DFT results

A neutral vacancy on the Mo sublattice in Mo$_{3}$S$_{3}$I in R-3 (28-atom supercell) was studied in r²SCAN+SOC, where its N(E) within ~0.4 eV of E$_{F}$ equals 0.399 states/eV per atom. ZrAuCu in P-6m2 was studied in PBEsol, where its Debye temperature from elastic constants equals 282.4 K. Within r²SCAN50, magnesium cadmium mercury telluride (MgCd$_{2}$HgTe$_{4}$) in I-42m is found to have a computed width of the largest electronic gap close to E$_{F}$ of 3.629 eV and a computed HOMO-LUMO energy gap ΔE$_{HL}$ of 3.629 eV. Within HSE06, the (010) surface of cobalt silicide (Co$_{3}$Si) in Cmcm (11.0 Å slab) (remark: doubtful: the cells may be in different spin or electronic states, so their differences needn't come from the stated change) is found to have a N(E) within ~0.2 eV of E$_{F}$ of 0.154 states/eV per atom, a spin polarization P close to the Fermi level of 43.37 % and a largest atomic spin magnetic moment of 1.883 μ_B. Within r²SCAN+SOC, the (100) surface of LaIr2SnSb in P4/nmm (6.6 Å film) is found to have a vacuum work function of 3.96 eV. Ag$_{2}$Cu$_{3}$Al$_{2}$ intermetallic in P3m1 was studied in HSE06, where its N(E) within ~0.4 eV of E$_{F}$ equals 0.202 states/eV per atom. Within PBEsol, Cu incorporated on the Pb sublattice (3-fold site) in lead oxide (Pb$_{3}$O$_{4}$) in P4$_{2}$/mbc (on 1 of 12 sublattice sites) is found to have a total magnetic moment per cell of 1 μ_B and a largest atomic spin magnetic moment of 0.538 μ_B. The (0001) surface of Ru$_{2}$Co$_{5}$ intermetallic in R-3m (14.2 Å slab) was studied in PBEsol, where its E$_{surf}$ equals 2.72 J m⁻². Neutral antisite Mn on the Au sublattice (site 2 of 3) in MnAu$_{7}$ intermetallic in I4/mmm (32-atom supercell) was studied in SOGGA, where its N(E) within ~0.4 eV of E$_{F}$ equals 0.406 states/eV per atom, its spin polarization P close to the Fermi level equals -0.62 %, its total magnetic moment per cell equals 3.796 μ_B and its largest atomic spin magnetic moment equals 4.102 μ_B. Ge incorporated on the As sublattice (9-fold site) in calcium rhodium arsenide (CaRh$_{6}$As$_{4}$) in P-6m2 (on 1 of 12 sublattice sites) was studied in rev-vdW-DF2, where its N(E) within ~0.4 eV of E$_{F}$ equals 0.473 states/eV per atom. A neutral vacancy on the Se sublattice (site 1 of 5) in Zn$_{8}$SSe$_{7}$ in P1 (32-atom supercell, referenced to the pure elements) was studied in r²SCAN+rVV10, where its energy of formation equals 3.86 eV. Within MACE-MPA-0 (machine-learned potential), MoIr2 in I41/amd is found to have a V/N of 14.8 Å³/atom.